Calculated properties

formula; symmetry; system; method; remark; result
TiAu3; P4/mmm; -; PET-OMat-S (machine-learned potential); -; "single-crystal elastic constant C44 42.46 GPa; Poisson's ratio (Hill) 0.395; polycrystalline P-wave velocity 3.428 km s⁻¹; polycrystalline shear wave velocity 1.429 km s⁻¹; elastic Debye temperature θD 185.0 K"
monoclinic ordered Mg2In0.5Ga0.5SbN4; #6; -; optB88-vdW; doubtful: it includes the strain energy of another functional's geometry; enthalpy of formation -0.5 eV atom⁻¹
Ga3BP4; Pmm2; -; MGGAC; -; me* 0.46 m0
tetragonal ordered Cs0.5Na0.5HI2; #97; -; vdW-DF-cx; -; me* 0.35 m0
hexagonal RbIBr2; #194; same cell size and shape as KIBr2; PBEsol; -; "average high-frequency dielectric constant 3.061; mean long-wavelength refractive index 1.750; linear birefringence (e-ray index minus o-ray index) 0.646"
cubic RaSe; #225; same cell size and shape as RaTe; HISS+SOC; -; theoretical min. direct gap 2.749 eV
LaAuO2; R-3m; -; PBEsol; -; volume per atom 19 Å³ per atom
RbKSeS; P3m1; on the lattice of CsKSeS; r2SCAN50; -; theoretical min. direct gap 4.656 eV
orthorhombic ordered Hf0.2Zr0.8; #71; (010)-plane biaxial strain: -1%; PET-MAD-S 1.6 (machine-learned potential); -; softest optical mode frequency at q = 0 (negative if unstable) 70.15 cm-1
rhombohedral CaMgTl2Br6; #148; -; N12; -; orientationally averaged effective hole mass (harmonic average) 3.710 m0
monoclinic ordered Hf0.5Ti0.5S1.5Se0.5; #8; -; rVV10; doubtful: it relaxed to a cell whose proportions differ from the given one's by over 8%; volume per atom 22 Å³ per atom
ZrCu2Ga; P4/mmm; -; TPSS; -; "mean density of states in a window of roughly ±0.2 eV centred on EF 0.840 states/eV per atom; mean Fermi velocity ⟨vF⟩ 3.720 10⁵ m/s"
monoclinic YBS3; #12; -; r2SCAN+D3(BJ)-ATM+SOC; -; me* 0.96 m0
monoclinic YNbS4; #15; -; evGW0@r2SCAN; -; theoretical E_gap 1.2 eV
Zr3Co2In3; P-62m; -; v2-sregTM; -; mean density of states in a window of roughly ±0.2 eV centred on EF 0.525 states/eV per atom
Li2Be2PBi; P4mm; -; r2SCAN; -; volume per atom 16 Å³ per atom
orthorhombic YPd; #63; -; PBEsol; -; softest optical mode frequency at q = 0 (negative if unstable) 93.61 cm-1
hexagonal Pd2Cu3In; #189; -; LDA; -; theoretical E_gap 0.0 eV
orthorhombic ordered MgSn0.5Ge0.5N2; #31; -1.5% uniaxial strain parallel to [100]; HSE06; -; "theoretical min. direct gap 2.810 eV; strain energy 2.343 meV atom⁻¹; uniaxial stress (tension positive) -3.971 GPa"
trigonal Ga3AlN3As; #156; -; r2SCAN; -; mean density of states in a window of roughly ±0.2 eV centred on EF 0.109 states/eV per atom
orthorhombic Ga5AlAs6; #21; -; PBEsol; without LO-TO splitting; highest optical phonon frequency at Γ 357 cm-1
TiRh7; Fm-3m; +1% biaxial strain in the (001) plane; HSE06; -; theoretical E_gap 0.0 eV
monoclinic SnCO2Cl; #12; -; LMBJ; -; orientationally averaged effective hole mass (harmonic average) 1.208 m0
rhombohedral SrMgIrGa; #160; -; MACE-MPA-0 (machine-learned potential); -; "G_VRH 20.64 GPa; Young's modulus (Voigt–Reuss–Hill average) 53.35 GPa; single-crystal elastic constant C11 114.0 GPa; single-crystal elastic constant C12 46.43 GPa; single-crystal elastic constant C13 26.18 GPa; single-crystal elastic constant C33 35.97 GPa"